PBEsol run on Rb2RuCl5Br (#107) finished: ΔH_f = -1.27 eV atom⁻¹
r2SCAN+rVV10 run on MnNiSe2 (P-3m1), (10-10) surface, 9.4 Å film (remark: doubtful: it includes the strain energy of another functional's geometry) finished: surface energy γ = 0.72 J/m²
PBEsol run on YbNi2Si2 (Fmmm) (remark: doubtful) finished: electronic density of states near the Fermi level (within about 0.4 eV) = 2.436 states/eV per atom
r²SCAN run on Ca2HfPt7P3 (#22), substitutional cobalt impurity at the platinum site (site 2 of 4), 1 in 14 finished: energy of substitution = 1.32 eV
PBEsol run on Ca3GeN3 (#148) (remark: doubtful) finished: static ε_r = 15.1
LDA run on GeC (#156), substitutional gallium impurity at the germanium site (site 5 of 5), 1 in 15 (remark: doubtful: it includes the strain energy of another functional's geometry) finished: energy of substitution = 0.88 eV
N12 run on YCu4Zn2(100) (#139), 15.9 Å film finished: electronic density of states near the Fermi level (within about 0.2 eV) = 0.408 states/eV per atom
r²SCAN run on ZrFeRhGa(110) (#216), 8.6 Å film finished: average nearest-neighbor distance ⟨d_NN⟩ = 2.609 Å, vertical distance between the film's topmost and bottommost nuclei = 6.728 Å, closest atom–atom distance = 2.582 Å
AM05 run on Mn3O4 (#88), neutral missing manganese atom (site 2 of 2), 28-atom cell finished: calculated energy gap between occupied and unoccupied states = 0.184 eV
HSEsol run on La3CuO6, (110)-oriented slab, about 10 Å thick (on the ordered crystal's own axes), with S for the outermost O finished: calculated band gap E_g = 1.36 eV
r²SCAN run on TiSiC2 (#115) finished: lattice parameter a = 3.182 Å, lattice parameter c = 9.257 Å, theoretical density = 3.542 g/cm^3, average nearest-neighbor distance ⟨d_NN⟩ = 1.946 Å, closest atom–atom distance = 1.902 Å
r2SCAN+SOC run on YZrZn2(110) (#123), 9.6 Å film finished: electronic density of states near the Fermi level (within about 0.2 eV) = 0.859 states/eV per atom
PET-OMat-S (machine-learned potential) run on MgCd3Zn2Te4S2 (Cm) finished: Voigt–Reuss–Hill shear modulus = 16.30 GPa, VRH Young's modulus = 43.24 GPa, maximum zone-centre phonon frequency ω_max of the modelled cell = 343.4 cm^-1, enthalpy of mixing ΔH_mix from the Cm end members MgCd3Zn2S6 and MgCd3Zn2Te6 = 31.61 meV per atom, Poisson's ratio (Voigt–Reuss–Hill average) = 0.327, polycrystalline longitudinal sound velocity = 3.587 km s⁻¹
HSE06 run on Sr2HgAsSb(100) (#36), 4.6 Å film finished: VBM depth below vacuum = 3.61 eV
r²SCAN run on LaRh2PtB (P2/m), Hf substituting for La, 1 in 6 finished: energy of substitution = 0.18 eV
r²SCAN run on InAl4As2Sb3(010) (#8), 4.3 Å film finished: VBM depth below vacuum = 5.45 eV
HSE06 run on Mg2YAs2 (P-3m1), (10-11) surface, 13.1 Å film finished: electronic density of states near the Fermi level (within about 0.2 eV) = 0.282 states/eV per atom
r²SCAN run on SrMg2Rh (#160) finished: lattice parameter a = 4.600 Å, lattice parameter c = 17.01 Å
r2SCAN0+SOC run on C40 CrSi2, substitutional tellurium impurity at the chromium site, 16.7% Te (remark: doubtful: the k-points may have missed a band edge, or a crossing of bands) finished: calculated largest E_g near the Fermi energy = 1.028 eV, calculated energy gap between occupied and unoccupied states = 1.028 eV; vs expt.: undoped CrSi2 (C40, P6222): band gap 0.35 eV (single crystal)
HSE06@PBE run on In2Ga2S3Se (#8), ultrathin sheet, 1 layer (remark: doubtful) finished: VBM depth below vacuum = 6.74 eV
LDA run on BaIrRhB2 (I-4m2), neutral Ba interstitial, 25-atom cell, from the pure elements (remark: doubtful: it includes the strain energy of another functional's geometry) finished: E_f = 2.90 eV
PBEsol run on Mg2Cu3P (#194) finished: minimum optical phonon frequency ω_min at the Γ point (imaginary modes negative) = 97.34 cm^-1
PET-OMat-S (machine-learned potential) run on In7GaP6Sb2 (#8), substitutional mercury impurity at the indium site (site 4 of 5), 1 in 14 finished: energy of substitution = 1.02 eV
r²SCAN run on MnNi5Al2 (#139) finished: net spin moment = 0.60 μB per atom
optB88-vdW run on inverse Heusler Fe2CoAl(110), 4.0 Å film (remark: doubtful: it includes the strain energy of another functional's geometry) finished: surface energy γ = 2.44 J/m²
r²SCAN run on TiRh2Sn (#139), substitutional tungsten impurity at the titanium site, 1 in 8 finished: lattice parameter a = 4.107 Å, lattice parameter c = 7.369 Å, average nearest-neighbor distance at the 12-coordinate dopant site = 2.802 Å, change in average atomic volume = 0.141 %
r²SCAN run on RbLi2YCl6 (#148), neutral native lithium interstitial, 40-atom cell finished: total spin magnetic moment of the cell = 1 μ_B, largest single-site spin moment (m_max) = 0.165 μ_B
HSE06 run on BaGa2O4 (#9) finished: lattice parameter a = 7.466 Å, lattice parameter b = 13.54 Å, lattice parameter c = 5.865 Å
r²SCAN run on Lu4PdAuCu2 (#6) finished: avg. distance from Au to its 9 NNs = 2.894 Å, avg. distance from Pd to its 9 NNs = 2.868 Å
SOGGA11 run on HfTi5AlC3 (#160), neutral titanium on the aluminum site, 40-atom cell, from the pure elements (remark: doubtful: it includes the strain energy of another functional's geometry) finished: E_f = 1.39 eV
r²SCAN run on spinel MnNi2O4 (remark: doubtful: two programs disagree under PBEsol) finished: electronic density of states near the Fermi level (within about 0.4 eV) = 0.425 states/eV per atom, largest single-site spin moment (m_max) = 3.662 μ_B
BEEF-vdW run on Fr3IrF6 (#225) (remark: doubtful: it includes the strain energy of another functional's geometry) finished: ΔH_f = -2.32 eV atom⁻¹